Simulation summary

crystal	case	functional	remark	specific resistance, ↑ spin channel only [fΩ m²]	RA_↓ [fΩ m²]
Mn solute at the bcc Mo Σ13 (431)[-111] STGB	substituting for Mo, 3.95 solute atoms per nm²	LDA + Landauer transport	the same calculation in r2SCAN missed its lab check on pure metals' clean boundaries; what a magnetic solute adds depends strongly on the functional; the functionals differ on the solute's moment; may not be converged	1.67	1.56